Calculations on a platinum substitutional adjacent to interstitial sodium in c-Si (charge 0, spin 1/2, about C1 symmetry, nucleus: Si with 3 Si at 2.28 to 2.50 Å, 1 Pt at 2.37 Å and 1 Na at 2.56 Å, 2.37 Å from the atom with the most spin) with r2SCAN on HSE06 geometries (remark: the ground state is unsure; the isotropic part lacks core polarization) yield an A_iso(²⁹Si) of -27.1 MHz and an anisotropic ²⁹Si hyperfine constant b (A∥ = a + 2b) of -4.78 MHz.

With HSE, we obtain for substitutional vanadium on the silicon site adjacent to the carbon self-interstitial in 4H-SiC (space group P6₃mc, #186) (4H polytype, charge +1, spin 1, on the quasi-cubic site of Si, about C3v symmetry, nucleus: Si with 4 C at 1.85 to 1.90 Å, 3.21 Å from the atom with the most spin, mean of 6 alike) (remark: the ground state is unsure; the isotropic part lacks core polarization) an A_iso(²⁹Si) of -7.71 MHz and an anisotropic ²⁹Si hyperfine constant b (A∥ = a + 2b) of -0.44 MHz.

Calculations on antisite silicon on the nitrogen sublattice adjacent to substitutional titanium on the silicon site in beta-Si₃N₄ (charge 0, spin 1/2, on the N site with 3 Si at a mean 1.73 Å, about Cs symmetry, nucleus: Si with 4 N at 1.71 to 1.75 Å, 3.62 Å from the atom with the most spin, mean of 2 alike) with HSE (remark: the isotropic part lacks core polarization) yield an A_iso(²⁹Si) of -4.92 MHz and an anisotropic ²⁹Si hyperfine constant b (A∥ = a + 2b) of -0.50 MHz.

With DD-PBE0 on HSE06 geometries, we obtain for substitutional tin on the germanium site adjacent to a vacancy on the silicon sublattice in zinc-blende SiGe (an ordered alloy, charge 0, spin 1, about C3v symmetry, nucleus: Si with 4 Ge at 2.40 Å, 5.99 Å from the atom with the most spin, mean of 6 alike) (remark: the ground state is unsure; probably depends on the cell's size; the isotropic part lacks core polarization) an A_iso(²⁹Si) of -1.13 MHz and an anisotropic ²⁹Si hyperfine constant b (A∥ = a + 2b) of -0.86 MHz.

Calculations on S on O's site next to Sn on Si's site in α-quartz SiO2 (space group P3221) (charge +1, spin 1/2, about C1 symmetry, nucleus: Si with 3 O at 1.58 to 1.59 Å and 1 S at 2.17 Å, 2.17 Å from the atom with the most spin) with r2SCAN on HSE06 geometries (remark: the isotropic part lacks core polarization) yield an A_iso(²⁹Si) of 21.9 MHz and an anisotropic ²⁹Si hyperfine constant b (A∥ = a + 2b) of 0.59 MHz.